Calculated properties

With scalar-relativistic r²SCAN, we obtain for an isolated neutral Sr–Cs atom pair (lowest electronic state found) an energy of the next electron configuration found above the lowest (2 Å apart) of 0.04 eV, an energy of the next electron configuration found above the lowest (2.2 Å apart) of 0.27 eV, an energy of the next electron configuration found above the lowest (2.4 Å apart) of 0.43 eV, an energy of the next electron configuration found above the lowest (2.6 Å apart) of 0.48 eV, an energy of the next electron configuration found above the lowest (2.8 Å apart) of 0.49 eV and an energy of the next electron configuration found above the lowest (3 Å apart) of 0.47 eV.
Calculations on an isolated neutral Mn–Rh atom pair (lowest electronic state found) with scalar-relativistic r²SCAN yield an energy of the next electron configuration found above the lowest (1.3 Å apart) of 0.10 eV, an energy of the next electron configuration found above the lowest (1.4 Å apart) of 0.11 eV, an energy of the next electron configuration found above the lowest (1.5 Å apart) of 0.36 eV, an energy of the next electron configuration found above the lowest (1.6 Å apart) of 0.68 eV, an energy of the next electron configuration found above the lowest (1.8 Å apart) of 0.61 eV and an energy of the next electron configuration found above the lowest (2 Å apart) of 0.14 eV.
With scalar-relativistic r²SCAN, we obtain for an isolated pair of neutral Ne and Nb atoms (lowest electronic state found) an energy of the next electron configuration found above the lowest (0.2 Å apart) of 0.67 eV, an energy of the next electron configuration found above the lowest (0.25 Å apart) of 0.74 eV, an energy of the next electron configuration found above the lowest (0.3 Å apart) of 0.39 eV, an energy of the next electron configuration found above the lowest (0.35 Å apart) of 0.19 eV, an energy of the next electron configuration found above the lowest (0.4 Å apart) of 0.15 eV and an energy of the next electron configuration found above the lowest (0.45 Å apart) of 0.18 eV.
With scalar-relativistic r²SCAN, we obtain for an isolated pair of neutral Cu and La atoms (lowest electronic state found) an energy of the next electron configuration found above the lowest (2 Å apart) of 0.14 eV and an energy of the next electron configuration found above the lowest (2.2 Å apart) of 0.04 eV.